HSE06-D3//r²SCAN+rVV10 predicts that GeCl₄ adsorbed on OH-terminated amorphous SiO₂ (4.1 OH nm⁻²) (coverage 0.69 × 10¹⁴ cm⁻², molecular state) (remark: the same calculation in r2SCAN+rVV10 missed its lab check; one small patch, and a learned potential made the glass; the surface is metastable, as it has a lower form) has an adsorption energy, negative when adsorption is favourable of -0.80 eV.
harmonic transition-state theory on r²SCAN+rVV10//rev-vdW-DF2 predicts that the reaction MoO(CH2CHCH2)* → MoO* + CH2CHCH2* on Mo(110) (remark: the same calculation in rev-vdW-DF2 missed its lab check on barriers; no saddle, as the path falls straight to the products) has a log10 of the forward rate constant in s⁻¹ at 200 °C of -1.0, a log10 of the forward rate constant in s⁻¹ at 300 °C of 1.3, a log10 of the forward rate constant in s⁻¹ at 400 °C of 3.0 and a lg(k_rev/s⁻¹) at 300 °C, site-normalised, unit coverages of 4.6.
HSE06 hybrid DFT predicts that a carbon interstitial defect (Cᵢ) in In₃AlAs₄ (#215) (atomically ordered alloy) (remark: a lower state may be missing; this method missed its lab check) has a lower limit of the stable charge states of 0.00 e.
HSE06+D3(BJ)//r²SCAN+rVV10 predicts that Re_6 cluster on monolayer WSe₂ (lowest-energy isomer identified, without surface reaction) (remark: the same calculation in r2SCAN+rVV10 missed its lab check; rests on an intact structure that is metastable against reacting with the surface) has an Eb = [n E_adatom/slab − E_cluster/slab − (n − 1) E_slab]/n of 3.34 eV and an E_frag (4 + 2 atoms, fragments adsorbed) of 6.31 eV.
r2SCAN meta-GGA predicts that wurtzite-structure AlN with 8.33% of its cation sites occupied by Gd ((0001) thin film under 0% biaxial strain, one quasirandom Al₄₄Gd₄N₄₈ supercell) (remark: not checked against measurements) has an ε11^S (static, ⊥ c) of 8.59 and a static dielectric constant along c at fixed strain of 10.33.
B3LYP-D4/C-PCM with no outer waters predicts that [Ru(C₄H₅NO₄)(H₂O)₃]⁺ in aqueous solution (octahedral, doublet, ligand bound by 1 amine N and 2 carboxyl O; ligand, in any protonation state: L-aspartate) has a maximum harmonic frequency ω_max of 3795 1/cm.
a mean-field microkinetic model on r²SCAN+rVV10//rev-vdW-DF2 (worse than guessing on published processes) predicts that the thermal Ru ALD recipe on Ru(0001) with Ru(trimethylenemethane)(p-cymene) dosed first and CH₃CH₂OH second (doses: 10 Pa for 2 s then 100 Pa for 10 s, with 5 s purges, cymene: p-cymene, tmm: trimethylenemethane) (remark: this model missed its lab check; the model has no sink for the precursor's carbon, so any that stays limits growth; no growth of Ru, with solid C favoured; that may be false, as this functional puts deposition too far uphill) has a net Ru gain per ALD cycle at a substrate temperature of 100 °C of 0.00 atoms/nm², a net Ru gain per ALD cycle at a substrate temperature of 200 °C of 0.00 atoms/nm², a net Ru gain per ALD cycle at a substrate temperature of 300 °C of 0.00 atoms/nm² and a net Ru gain per ALD cycle at a substrate temperature of 400 °C of 0.00 atoms/nm².
r2SCAN meta-GGA gives polar orthorhombic (Pca21) Hf0.5Zr0.5O2 with Gd on 3.12% of the cation sites and F on 1.56% of the anion sites (stress-free, one quasi-random Zr16Hf15GdO63F cell) a direction-averaged clamped-strain static permittivity of 23.7, a clamped static relative permittivity along a (long axis) of 20.4, a static dielectric constant along b at fixed strain of 25.6 and a static dielectric tensor component ε33 at fixed strain, with 3 along the polar axis c of 24.9.
scalar-relativistic r²SCAN gives an isolated pair of neutral Pd and La atoms (lowest electronic state found, relative to the separate atoms) (remark: not checked against measurements; r2SCAN's free La atom has a configuration that isn't the lowest in CCSD(T)) an interaction energy at a separation of 1.8 Å of 1.164 eV, an interaction energy at a separation of 2 Å of -2.612 eV and an interaction energy at a separation of 2.2 Å of -3.791 eV.
HISS gives a Ge dangling bond with three Ge back-bonds in the near-interface region of Ge(001) covered by GeO₂ (1.5 Å into the Ge from interface 2, total charge +1, reaction: Ge-H + H on an anion → bare Ge + H2) (remark: one path at one site in one model; the end is hardly a minimum; not checked against measurements) a reverse reaction barrier of 0.04 eV.
ωB97M-V//ωB97X-D3(BJ) gives the gas-phase dissociative electron attachment e⁻ + AlMe2Br → AlMeBr + CH3⁻ (remark: not checked against measurements) a thermochemical onset at 0 K of 3.55 eV.
r2SCAN meta-GGA gives a hydrogen interstitial defect (Hᵢ) in Ti₂AlC (#194) (most favorable position, H surrounded by 1 Al and 3 Ti atoms, with respect to H in gaseous H₂) (remark: not checked against measurements) a solution energy E_sol excluding zero-point energy of -0.31 eV and a solution energy E_sol including zero-point energy of -0.20 eV.
r²SCAN+rVV10 with HSE06 band edges predicts that hafnium replacing arsenic (Hf_As) in arsenic(III) selenide (#12) (Wyckoff letter i, multiplicity 4, bonded to 6 Se, mean bond length 2.68 Å) (remark: this method missed its lab check) has a highest thermodynamically stable charge state of 1 e and a lower limit of the stable charge states of -1 e.
ωB97M-V//r²SCAN+rVV10 with a CCSD(T) cluster correction gives the etch step (*Si)GeH3 → *SiH + GeH2(g) (GeH2 leaving) on Si(111) with one H on each top Si atom (1.15 nm² surface cell) (remark: r2SCAN+rVV10 missed its lab check on desorption) a reaction energy including product desorption of 2.13 eV.
r²SCAN-D4//PBE0-D3(BJ) gives the gas-phase reaction InMe2(NHiPr) → InMe2 + NHiPr (remark: not checked against measurements) a bond dissociation enthalpy at 298 K of 269.5 kJ mol⁻¹.
transition-state theory on r²SCAN+rVV10 predicts that the reaction HfCl4 → HfCl3* + Cl* at a full inhibitor layer of trimethylamine (bound by NMe3 → C3H8N* + ½ H2; 3.4 per nm²) on W(110) (clean surface) (1.48 nm² surface unit cell, gas-phase pressure of 10 Pa) (remark: not checked against measurements; from a constrained structure, not a true saddle; the inhibitors move aside, over an unknown barrier; the product can fall back, so it assumes a further step that takes 1 s; the top may be a constrained point on the way into the layer; with estimated vibrations) has a log10 of the net rate per site in s⁻¹ at 150 °C, ignoring competing reactions of -2.0, a log10 of the net rate per site in s⁻¹ at 250 °C, ignoring competing reactions of -4.3 and a log10 of the net rate per site in s⁻¹ at 350 °C, ignoring competing reactions of -5.8.